Calculated properties

rev-vdW-DF2 predicts that a 0°-aligned SnS2-on-GaS heterobilayer in the AbbA CaB registry (registry given bottom first, anions in caps, strained to a shared lattice constant a) (remark: not checked against measurements) has a valence band maximum relative to the vacuum above of -6.301 eV and a conduction band minimum relative to the vacuum above of -5.437 eV. r²SCAN gives a single N-for-O substitution in a low-density model of amorphous InGaZnO4 at 4.75 g/cm³ (in the 0 charge state, N bonding to Ga, Ga and In at 1.90, 1.93 and 2.23 Å, respectively) (remark: a learned potential made the glass) a Bader charge of that N of -1.18 e. HSE06-D3//r2SCAN+rVV10 gives CH3Cl adsorbate on a hydroxylated α-Al2O3(0001) surface with a bridging OH coverage of 15.3 per nm² (0.73 intact molecules per nm²) (remark: not checked against measurements) an adsorption energy (negative if bound) of -0.42 eV. r2SCAN-D4//PBE0-D3(BJ) predicts that the gas-phase reaction Ru(C2H5)Cp(CO)2 → Ru(C2H5)Cp(CO) + CO (remark: the same calculation in ωB97M-V missed its lab check) has a reaction enthalpy at 298 K of 174.1 kJ/mol. r2SCAN-D4//PBE0-D3(BJ) predicts that gaseous ReCl5 has an energy of the broken-symmetry singlet relative to the triplet of 27.1 kJ/mol. PBEsol on HSE06 geometries predicts that F_O in hexagonal lanthanum oxide (charge 0, spin 1/2, on the O site with 6 La at a mean 2.73 Å, about C3v symmetry, nucleus: La with 7 O at 2.37 to 2.86 Å, with the most spin, mean of 3 alike) (remark: hardly checked against measurements for such a metal; this charge is never the stable one; the defect's images may have set the spin's place; the orbital term is left out, and may be large; the isotropic part lacks core polarization) has an isotropic ¹³⁹La hyperfine coupling a of 3.52 MHz and an axial ¹³⁹La hyperfine coupling b (A∥ = a + 2b) of 5.49 MHz. r²SCAN gives polar o-Hf0.5Zr0.5O2 with 12.5% of the cations replaced by La and 3.12% of the O sites left vacant as compensation ((001) film, in-plane biaxial strain 0%, a single quasi-random Hf14Zr14La4O62 configuration) (remark: not checked against measurements) a calculated band gap (counting any defect levels) of 4.2 eV. transition-state theory with Eckart tunneling on r2SCAN-D4//ωB97X-D3(BJ) predicts that the gas-phase conversion of MoO2Cl2 to MoO2(SiCl3)Cl via silylation by Si2Cl6 with release of SiCl4 (remark: not checked against measurements) has a log10 of the rate constant in cm³ molecule⁻¹ s⁻¹ (100 °C, high-pressure limit) of -48.0, a log10 of the rate constant in cm³ molecule⁻¹ s⁻¹ (200 °C, high-pressure limit) of -41.2, a log10 of the rate constant in cm³ molecule⁻¹ s⁻¹ (300 °C, high-pressure limit) of -36.7 and a log10 of the rate constant in cm³ molecule⁻¹ s⁻¹ (400 °C, high-pressure limit) of -33.6. DD-r2SCAN gives Hg_Si in zinc-blende SiGe (chemically ordered alloy, total spin moment of 1 μ_B in the -1 charge state and 0 μ_B in the -2 charge state) (remark: such barriers missed their lab check, and real ones can be far lower) a classical capture barrier from the configuration-coordinate curves (electron capture at charge -1) of 0.22 eV, a Marcus capture barrier (electron capture at charge -1) of 0.31 eV and a Marcus capture barrier (hole capture at charge -2) of 0.62 eV. r2SCAN+rVV10 predicts that CH3 on Ru(0001) with one hcp-hollow O per four surface Ru atoms in a (2×2) arrangement (0.99 intact molecules per nm²) has a net Bader charge on the adsorbate of -0.24 e, a work function change on adsorption of -0.35 eV and a magnitude of the adsorbate's Hirshfeld spin moment of 0.00 μB. ωB97M-V/SMD//B3LYP-D4 predicts that the aqueous oxidation of the Si-Si bond of SiF-Si at a corner of a ten-atom cage cut from silicon and capped with H, as on a (111) face (a cluster model of silicon) by H2O2 (stepwise oxidative pathway, 1 M etchant, 3 added explicit waters) (remark: this method missed its lab check) has a Gibbs energy barrier at 25 °C (largest rise from the reactants or any minimum reached first) of 87.4 kJ/mol, a log10 of the Eyring rate per bond in s⁻¹ (25 °C, 1 mol/L of etchant) of -2.5 and a log10 of the second-order Eyring rate constant per bond in L mol⁻¹ s⁻¹ (25 °C, dilute limit) of -2.5. harmonic transition-state theory on optB88-vdW//rev-vdW-DF2 predicts that H transfer from adsorbed cyclo[CH2CH2CHCHCH2CHCHCH] to the Si-terminated PtSi(011) surface (indexed with b < a < c) to form adsorbed cyclo[CH2CHCHCHCH2CHCHCH] (remark: the same calculation in rev-vdW-DF2 missed its lab check on barriers) has a log10 of the backward rate constant in s⁻¹ (300 °C, per site at unit coverages) of 2.8. r2SCAN-D4//ωB97X-D3(BJ) gives gaseous Ga(C5Me5)Me2 (name: dimethyl(pentamethylcyclopentadienyl)gallium) (remark: not checked against measurements) a vertical ionization energy of 7.06 eV, an adiabatic ionization energy (the cation is rearranged) of 6.58 eV, an adiabatic electron affinity (the anion is rearranged) of 0.21 eV and an anion vertical detachment energy (the anion is rearranged) of 1.13 eV. ωB97M-V//ωB97X-D3(BJ) predicts that dissociative electron attachment to gas-phase WO2Br yielding O⁻ and WOBr (remark: not checked against measurements) has a thermochemical threshold energy at 0 K of 5.51 eV. RPBE gives interstitial N solute at the symmetric tilt grain boundary of C11b MoSi2 with boundary plane (112) and tilt axis [1-10] (one segregated atom for every 0.82 nm² of boundary) (remark: not checked against measurements) a Rice-Wang change in the work of separation per solute atom (negative if embrittling) (solute at its most stable site on either fracture surface) of -1.99 eV. PBEsol gives Sn at the Cu(111)/TiN(111) coincidence interface with Ti-terminated TiN (0.66 nm² of interface per solute atom, surface cell ratio 4:3, relative rotation 30°, residual TiN strain -2.4% / -2.4%) (remark: not checked against measurements; an idealized interface, with no sites tried inside the TiN) a segregation energy from a substitutional site in bulk Cu (negative if bound) (most stable site) of -0.38 eV. harmonic transition-state theory on rev-vdW-DF2 gives the reaction Al(N(CH3)2)2(Cp)* → Al(N(CH3)2)2* + (Cp)* on Al-terminated Al3Ti(110) (remark: this method missed its lab check on barriers; the barrier may be too low, as DFT didn't follow the whole path) a log10 of the forward rate constant in s⁻¹ (200 °C) of 7.8, a log10 of the forward rate constant in s⁻¹ (300 °C) of 8.7, a log10 of the forward rate constant in s⁻¹ (400 °C) of 9.3, a log10 of the backward rate constant in s⁻¹ (300 °C, per site at unit coverages) of 5.1 and a log10 of the reaction probability per collision from the gas (300 °C) of 0.0. transition-state theory on HSE06-D3(BJ)//r2SCAN+rVV10 gives the reaction O-H* + Ru(tmm)(CO)3 → O-Ru(CO)3(tmm·H)* (Ru(tmm)(CO)3 = tricarbonyl(trimethylenemethane)ruthenium) at a full inhibitor layer of butyltrihydroxysilane (bound by Si(nBu)(OH)3 + H* → SiC4H11O2* + H2O; 2.8 per nm²), less one molecule per cell, on a-SiO2 with an OH site density of 4.1 sites/nm² (1.45 nm² supercell, gas pressure 10 Pa) (remark: not checked against measurements; one patch of a glass that a learned potential made; the slab has a lower form; with estimated vibrations) a Arrhenius activation energy of the reaction from the adsorbed state (250 °C) of 0.90 eV, a log10 of the rate constant of the reaction from the adsorbed state in s⁻¹ (250 °C) of 3.3, a log10 of the reverse rate constant in s⁻¹ (250 °C) of 5.8 and a log10 of the forward rate per site in s⁻¹, ignoring the reverse reaction (250 °C) of -4.8. r2SCAN+rVV10 gives Si3N4, amorphous phase (remark: a learned potential made the glass) a density of 3.08 g/cm³. CCSD(T)//PBE0-D3(BJ) gives the gas-phase reaction SiH3(NiPr2) → SiH2(NiPr2) + H a bond dissociation enthalpy at 298 K of 372.0 kJ/mol. RPBE//rev-vdW-DF2 predicts that the reaction IrF6(g) + (CH3)3CNH2(g) → Ir(s) + CH3CCH(g) + HCN(g) + 6 HF(g) (remark: this method missed its lab check, putting depositions too far uphill) has an electronic reaction energy of -1.12 eV, a reaction free energy with each gas at 1 bar (200 °C) of -5.81 eV, a reaction free energy with each gas at 1 bar (300 °C) of -6.70 eV and a reaction free energy with each gas at 1 bar (400 °C) of -7.59 eV. r2SCAN + T-matrix and Boltzmann transport gives Cu_Al in B3 aluminum arsenide (1E20 defects/cc, defect charge -2, free-carrier scattering off) (remark: this method missed its lab check on dopants that give free carriers; the defect's scattering is probably a little low) a lattice thermal conductivity at 200 K of 59.0 W/(m K), a lattice thermal conductivity at 400 K of 33.1 W/(m K) and a lattice thermal conductivity at 600 K of 23.6 W/(m K). scalar-relativistic r2SCAN predicts that a free pair of neutral helium and chlorine atoms (lowest-energy state found, classical scattering from the repulsive branch, Cl incident on He at rest, as a function of laboratory energy) (remark: not checked against measurements) has a nuclear stopping cross section (at 986 eV) of 202 eV Å², a nuclear stopping cross section (at 2957 eV) of 289 eV Å², a nuclear stopping cross section (at 9857 eV) of 319 eV Å² and a nuclear stopping cross section (at 29570 eV) of 277 eV Å². r2SCAN+rVV10//rev-vdW-DF2 gives the reaction MoO3* → MoO2* + O* on Mo(321) (remark: this method puts whole depositions too far uphill) a reaction energy (each species adsorbed separately) of -1.06 eV. rev-vdW-DF2 gives N-site Sb substitutional in a freestanding hexagonal BN sheet (remark: depends on the cell's size; a lower bound, as the guest's own compounds aren't counted; not checked against measurements) a formation energy when neutral (B-rich, with Sb from solid Sb) of 3.65 eV and a formation energy when neutral (N-rich, with Sb from solid Sb) of 6.20 eV. r2SCAN+rVV10 gives Be-doped Al0.67Sc0.33N in the planar-constrained layered hexagonal phase (18.8% cation substitution, compensating vacancies at 6.25% of N sites) (fully relaxed Al23Sc16Be9N45 supercell, one special quasi-random structure) an effective coordination number of Al of 4.3, a mean bond length of Al of 1.945 Å, an effective coordination number of Sc of 4.6, a mean bond length of Sc of 2.102 Å, an effective coordination number of Be of 2.8 and a mean bond length of Be of 1.757 Å. rev-vdW-DF2//r2SCAN+rVV10 gives the reaction Ge2H6(g) + Cl* → GeH3* + GeH3Cl(g) (exchange with a surface group; the two bonds swap partners) at a surface Si atom on Cl-covered Si(001)-2×1 (2.36 nm² cell) (remark: not checked against measurements; includes a rearrangement after desorption; other bonds change too; the product isn't quite the equation's) a desorption energy of the gaseous product of -0.20 eV. transition-state theory on optB88-vdW//r2SCAN+rVV10 gives the reaction aniline → NHPh* + H* (by N-H scission) on amorphous-like RuO2 layer on Ru(0001) with 3.8 surface OH per nm² (modelling Ru's native oxide) (1.57 nm² supercell, gas pressure 10 Pa) (remark: r2SCAN+rVV10 missed its lab check on sticking probabilities; its electronic state is in doubt; one patch of a glass that a learned potential made; the product can fall back, so it assumes a further step that takes 1 s; with estimated vibrations) a log10 of the net rate per site in s⁻¹, ignoring competing reactions (150 °C) of -9.6, a log10 of the net rate per site in s⁻¹, ignoring competing reactions (250 °C) of -7.6, a log10 of the net rate per site in s⁻¹, ignoring competing reactions (350 °C) of -7.0 and a log10 of the net rate per site in s⁻¹, ignoring competing reactions (450 °C) of -7.8. r2SCAN+rVV10 gives the reaction Al(CH3)3(g) + H* → Al(CH3)2* + CH4(g) (exchange with a surface group; the two bonds swap partners) at a surface C atom at a step's edge on step-and-terrace 4H-SiC(0001) surface, H-covered, with a step height of one bilayer (2.62 nm² supercell) a length of the new Al-C bond in the product of 2.01 Å. PBE0-D3(BJ)//ωB97X-D3(BJ) predicts that the gas-phase protolysis MoO2I2 + N2H4 → MoO2(NH2NH)I + HI (remark: the same calculation in ωB97M-V missed its lab check on activation energies) has a transition-state enthalpy at 298 K (relative to the separated reactants, singlet path, step 2 of 2) of -11.6 kJ/mol. r2SCAN+rVV10 predicts that the reaction B-O + HF → B-F + H-O of one molecule with one B-O bond in borophosphosilicate glass (BPSG) with 3 B and 2 P atoms per 14 Si atoms (Si28B6P4O75 cell) (one site chosen for a low-lying TS, bond length 1.37 Å, attacked B neighbors: 3 O, leaving O neighbors: 1 B + 1 Si, B–O–Si angle: 127°) (remark: this method missed its lab check on reaction energies; the glass is a bond-switching model) has a reaction energy (from the free gas and the empty glass, negative if favourable) of -0.61 eV. r2SCAN on r2SCAN+rVV10 geometries predicts that the adsorbed product of the step O-H* + Hf(NMe2)4 → O-Hf(NMe2)3* + HNMe2 on OH/H-terminated GaAs(110) (one OH on each top-layer Ga, one H on each top-layer As) (adsorbed at a surface density of 0.74 × 10¹⁴ per cm²) (remark: the surface is metastable, as it has a lower form; the product may have lower forms) has a shift of the vacuum level by the adsorbate (relative to the adsorbate-free surface) of -0.26 eV.